Computed values

According to r2SCAN+SOC, α-As (remark: The undoped crystal's own electrons and holes change the coefficient by 10 μV/K or more up to 10²⁰ per cm³ at 300 K, up to 10²¹ at 600 K and up to 10²¹ at 900 K, and the second set's often at heavier doping and lower temperature too. Those values hang on the overlap, and on giving electrons and holes the same relaxation time. r2SCAN can close a real gap. HSE06 gives these bands no gap) has a undoped conductivity over relaxation time (300 K) of 130 ×10¹⁸ per Ω m s, a undoped conductivity over relaxation time (600 K) of 130 ×10¹⁸ per Ω m s and a undoped conductivity over relaxation time (900 K) of 130 ×10¹⁸ per Ω m s. At the r2SCAN+SOC level, BiLa₃O₄Se₃ (Amm2, orthorhombic) shows a undoped conductivity over relaxation time (a, 900 K) of 0.0011 ×10¹⁸ per Ω m s, a undoped conductivity over relaxation time (b, 900 K) of 0.0013 ×10¹⁸ per Ω m s and a undoped conductivity over relaxation time (c, 900 K) of 0.00015 ×10¹⁸ per Ω m s.